transition-state theory on PBEsol with r²SCAN+rVV10's prefactor gives a single Ru adatom on monolayer MoS2 under 1.5% of biaxial tension (remark: the same calculation in r2SCAN+rVV10 missed its lab check on barriers) a single-path hopping rate in the most favourable direction at 25 °C of 0.00022 s⁻¹, a single-path hopping rate in the most favourable direction at 100 °C of 0.43 s⁻¹, a single-path hopping rate in the most favourable direction at 250 °C of 2500 s⁻¹ and a single-path hopping rate in the most favourable direction at 400 °C of 300000 s⁻¹.
transition-state theory on r²SCAN+rVV10 predicts that a single Mo adatom on Ir-substituted W(110) (Ir in 1/4 of the top layer) (remark: not checked against measurements; the added element's arrangement is assumed) has a single-path hopping rate in the most favourable direction at 25 °C of 9.4e-10 s⁻¹, a single-path hopping rate in the most favourable direction at 100 °C of 2e-05 s⁻¹, a single-path hopping rate in the most favourable direction at 250 °C of 1.7 s⁻¹ and a single-path hopping rate in the most favourable direction at 400 °C of 950 s⁻¹.
transition-state theory on PBEsol with r²SCAN+rVV10's prefactor predicts that an isolated Ir adatom on 1 ML pseudomorphic Ru/Ir(111) (remark: not checked against measurements; the added element's arrangement is assumed) has a single-path hopping rate in the most favourable direction at 25 °C of 380 s⁻¹, a single-path hopping rate in the most favourable direction at 100 °C of 36000 s⁻¹, a single-path hopping rate in the most favourable direction at 250 °C of 6.5e+06 s⁻¹ and a single-path hopping rate in the most favourable direction at 400 °C of 1.2e+08 s⁻¹.
transition-state theory on RPBE with r²SCAN+rVV10's prefactor predicts that a single Mo adatom on Bi-substituted Cu(111) (Bi in 1/4 of the top layer) (remark: not checked against measurements; the adatom is metastable, as it's lower once it enters or rearranges the surface; functionals disagree on its spin; the added element's arrangement is assumed) has a single-path hopping rate in the most favourable direction at 25 °C of 28000 s⁻¹, a single-path hopping rate in the most favourable direction at 100 °C of 1.1e+06 s⁻¹, a single-path hopping rate in the most favourable direction at 250 °C of 6.9e+07 s⁻¹ and a single-path hopping rate in the most favourable direction at 400 °C of 6.9e+08 s⁻¹.
transition-state theory on PBEsol with r²SCAN+rVV10's prefactor gives a single W adatom on In-substituted Ta(110) (In in 1/4 of the top layer) (remark: not checked against measurements; probably depends on the cell's size; the added element's arrangement is assumed) a single-path hopping rate in the most favourable direction at 25 °C of 1.1e-17 s⁻¹, a single-path hopping rate in the most favourable direction at 100 °C of 8.8e-12 s⁻¹, a single-path hopping rate in the most favourable direction at 250 °C of 4.7e-05 s⁻¹ and a single-path hopping rate in the most favourable direction at 400 °C of 0.25 s⁻¹.
transition-state theory on RPBE with r²SCAN+rVV10's prefactor predicts that a single Au adatom on Mo(110) (remark: the same calculation in r2SCAN+rVV10 missed its lab check on barriers; only a scale, as the barrier is under 3 kT) has a single-path hopping rate in the most favourable direction at 400 °C of 3.6e+10 s⁻¹.
transition-state theory on RPBE with PBEsol's prefactor predicts that a homoepitaxial Rh adatom on Rh(111) under 1.5% biaxial tensile strain (remark: not checked against measurements; functionals disagree on its spin) has a single-path hopping rate in the most favourable direction at 25 °C of 5.5e+09 s⁻¹, a single-path hopping rate in the most favourable direction at 100 °C of 1.9e+10 s⁻¹ and a single-path hopping rate in the most favourable direction at 250 °C of 7.9e+10 s⁻¹.
transition-state theory on PBEsol with r²SCAN+rVV10's prefactor predicts that a single Ru adatom on one layer of pseudomorphic Al on Ru(0001) (remark: not checked against measurements; the added element's arrangement is assumed) has a single-path hopping rate in the most favourable direction at 25 °C of 3.9e+06 s⁻¹, a single-path hopping rate in the most favourable direction at 100 °C of 5.9e+07 s⁻¹, a single-path hopping rate in the most favourable direction at 250 °C of 1.3e+09 s⁻¹ and a single-path hopping rate in the most favourable direction at 400 °C of 7.4e+09 s⁻¹.
transition-state theory on RPBE gives a single O atom adsorbed on Co(0001) (remark: the same calculation in r2SCAN+rVV10 missed its lab check on barriers) a single-path hopping rate in the most favourable direction at 25 °C of 7e+06 s⁻¹, a single-path hopping rate in the most favourable direction at 100 °C of 1.1e+08 s⁻¹, a single-path hopping rate in the most favourable direction at 250 °C of 2.8e+09 s⁻¹ and a single-path hopping rate in the most favourable direction at 400 °C of 1.6e+10 s⁻¹.
transition-state theory on r²SCAN+rVV10 gives Cu/TaC(100) (single adatom, bare surface) (remark: this method missed its lab check on barriers) a single-path hopping rate in the most favourable direction at 25 °C of 4.2e+08 s⁻¹, a single-path hopping rate in the most favourable direction at 100 °C of 2.2e+09 s⁻¹, a single-path hopping rate in the most favourable direction at 250 °C of 1.5e+10 s⁻¹ and a single-path hopping rate in the most favourable direction at 400 °C of 4.3e+10 s⁻¹.
transition-state theory on RPBE gives a single Au adatom on TiN(111) with 1 ML of O occupying the sites of the next N layer (remark: the same calculation in r2SCAN+rVV10 missed its lab check on barriers; the adatom is metastable, as it's lower once it enters or rearranges the surface; an idealized termination; the prefactor is assumed, and may be tenfold off; only a scale, as the barrier is under 3 kT) a single-path hopping rate in the most favourable direction at 25 °C of 7.3e+11 s⁻¹, a single-path hopping rate in the most favourable direction at 100 °C of 1.4e+12 s⁻¹, a single-path hopping rate in the most favourable direction at 250 °C of 3.2e+12 s⁻¹ and a single-path hopping rate in the most favourable direction at 400 °C of 5.4e+12 s⁻¹.
transition-state theory on r²SCAN+rVV10 with rev-vdW-DF2's prefactor gives Rh/RuAl(110) (single adatom, bare surface) (remark: this method missed its lab check on barriers; the program warned about an electronic state; the slab's magnetism may be an artefact) a single-path hopping rate in the most favourable direction at 25 °C of 400 s⁻¹, a single-path hopping rate in the most favourable direction at 100 °C of 31000 s⁻¹, a single-path hopping rate in the most favourable direction at 250 °C of 4.5e+06 s⁻¹ and a single-path hopping rate in the most favourable direction at 400 °C of 7.1e+07 s⁻¹.
transition-state theory on r²SCAN+rVV10 with rev-vdW-DF2's prefactor predicts that a single oxygen adatom on the clean tantalum-terminated (0001) surface of θ-TaN (remark: this method missed its lab check on barriers; the program warned about an electronic state; the slab's magnetism may be an artefact) has a single-path hopping rate in the most favourable direction at 25 °C of 0.52 s⁻¹, a single-path hopping rate in the most favourable direction at 100 °C of 250 s⁻¹, a single-path hopping rate in the most favourable direction at 250 °C of 280000 s⁻¹ and a single-path hopping rate in the most favourable direction at 400 °C of 1.4e+07 s⁻¹.
transition-state theory on rev-vdW-DF2 with r²SCAN+rVV10's prefactor gives a single Rh adatom on bare CoSi2(111), ending in a Si-Co-Si trilayer (remark: the same calculation in r2SCAN+rVV10 missed its lab check on barriers) a single-path hopping rate in the most favourable direction at 25 °C of 6.9e-18 s⁻¹, a single-path hopping rate in the most favourable direction at 100 °C of 7.4e-12 s⁻¹, a single-path hopping rate in the most favourable direction at 250 °C of 5.5e-05 s⁻¹ and a single-path hopping rate in the most favourable direction at 400 °C of 0.35 s⁻¹.
transition-state theory on RPBE with r²SCAN+rVV10's prefactor gives a single N atom adsorbed on Al(111) (remark: the same calculation in r2SCAN+rVV10 missed its lab check on barriers) a single-path hopping rate in the most favourable direction at 25 °C of 1.0 s⁻¹, a single-path hopping rate in the most favourable direction at 100 °C of 450 s⁻¹, a single-path hopping rate in the most favourable direction at 250 °C of 490000 s⁻¹ and a single-path hopping rate in the most favourable direction at 400 °C of 2.3e+07 s⁻¹.
transition-state theory on PBEsol with r²SCAN+rVV10's prefactor gives an isolated Mn atom on a single WSe2 layer (remark: the same calculation in r2SCAN+rVV10 missed its lab check on barriers) a single-path hopping rate in the most favourable direction at 25 °C of 1.3e+08 s⁻¹, a single-path hopping rate in the most favourable direction at 100 °C of 1e+09 s⁻¹, a single-path hopping rate in the most favourable direction at 250 °C of 1.1e+10 s⁻¹ and a single-path hopping rate in the most favourable direction at 400 °C of 3.9e+10 s⁻¹.
transition-state theory on r²SCAN+rVV10 predicts that a single Ni adatom on bare AlN(10-10) (remark: this method missed its lab check on barriers; assumes that the spin changes freely along the path; functionals disagree on its spin) has a single-path hopping rate in the most favourable direction at 25 °C of 1.8e+07 s⁻¹, a single-path hopping rate in the most favourable direction at 100 °C of 2.1e+08 s⁻¹, a single-path hopping rate in the most favourable direction at 250 °C of 3.6e+09 s⁻¹ and a single-path hopping rate in the most favourable direction at 400 °C of 1.7e+10 s⁻¹.
transition-state theory on r²SCAN+rVV10 with RPBE's prefactor predicts that a single Pd atom adsorbed on Ni(111) (remark: this method missed its lab check on barriers; only a scale, as the barrier is under 3 kT) has a single-path hopping rate in the most favourable direction at 100 °C of 8e+10 s⁻¹, a single-path hopping rate in the most favourable direction at 250 °C of 1.9e+11 s⁻¹ and a single-path hopping rate in the most favourable direction at 400 °C of 3e+11 s⁻¹.
transition-state theory on r²SCAN+rVV10 gives a single Mn adatom on Ag(111) (remark: this method missed its lab check on barriers; only a scale, as the barrier is under 3 kT) a single-path hopping rate in the most favourable direction at 25 °C of 2.4e+11 s⁻¹, a single-path hopping rate in the most favourable direction at 100 °C of 3.6e+11 s⁻¹, a single-path hopping rate in the most favourable direction at 250 °C of 5.4e+11 s⁻¹ and a single-path hopping rate in the most favourable direction at 400 °C of 6.9e+11 s⁻¹.
transition-state theory on r²SCAN+rVV10 gives the indium adatom on graphene (remark: this method missed its lab check on barriers; the prefactor is assumed, and may be tenfold off) a single-path hopping rate in the most favourable direction at 25 °C of 2.4e+11 s⁻¹.
transition-state theory on HSE06//r²SCAN+rVV10 with r²SCAN+rVV10's prefactor gives an isolated Cu atom on a single MoTe2 layer (remark: the same calculation in r2SCAN+rVV10 missed its lab check on barriers; the program warned about an electronic state) a single-path hopping rate in the most favourable direction at 25 °C of 8.7e+07 s⁻¹, a single-path hopping rate in the most favourable direction at 100 °C of 8.1e+08 s⁻¹, a single-path hopping rate in the most favourable direction at 250 °C of 1e+10 s⁻¹ and a single-path hopping rate in the most favourable direction at 400 °C of 4.3e+10 s⁻¹.